DFT results

TlGeCl2F (P21/m) by r2SCAN+rVV10 → mean Bader basin volume V_Bader of Tl 31.5 Å^3, mean Bader basin volume V_Bader of Ge 20.3 Å^3, mean Bader basin volume V_Bader of Cl 30.9 Å^3, mean Bader basin volume V_Bader of F 18.0 Å^3
Mn2BiCsI8 (#148) by r2SCAN+U+rVV10 → mean Bader basin volume V_Bader of Cs 44.0 Å^3, mean Bader basin volume V_Bader of Bi 24.5 Å^3, mean Bader basin volume V_Bader of Mn 16.6 Å^3, mean Bader basin volume V_Bader of I 50.3 Å^3
BaSrInSbO6 (F-43m) by DFT-r2SCAN → mean Bader basin volume V_Bader of Ba 21.5 Å^3, mean Bader basin volume V_Bader of Sr 17.3 Å^3, mean Bader basin volume V_Bader of In 10.7 Å^3, mean Bader basin volume V_Bader of Sb 8.5 Å^3, mean Bader basin volume V_Bader of O 13.5 Å^3
Bi2AgLa (#129) by r2SCAN+rVV10 → mean Bader basin volume V_Bader of La 23.8 Å^3, mean Bader basin volume V_Bader of Ag 21.5 Å^3, mean Bader basin volume V_Bader of Bi 33.5 Å^3
Sr2Zn3Ga5 (P-4m2) by DFT-r2SCAN → mean Bader basin volume V_Bader of Sr 19.1 Å^3, mean Bader basin volume V_Bader of Zn 19.6 Å^3, mean Bader basin volume V_Bader of Ga 21.3 Å^3
IrV2Ti (#216) by DFT-r2SCAN → mean Bader basin volume V_Bader of Ti 9.4 Å^3, mean Bader basin volume V_Bader of V 11.4 Å^3, mean Bader basin volume V_Bader of Ir 24.3 Å^3
Cu2Pd3B (#65) by DFT-r2SCAN → mean Bader basin volume V_Bader of Pd 15.4 Å^3, mean Bader basin volume V_Bader of Cu 12.0 Å^3, mean Bader basin volume V_Bader of B 6.2 Å^3
Eu3RbF10 (#225) by DFT-r2SCAN → mean Bader basin volume V_Bader of Rb 24.4 Å^3, mean Bader basin volume V_Bader of Eu 14.2 Å^3, mean Bader basin volume V_Bader of F 14.0 Å^3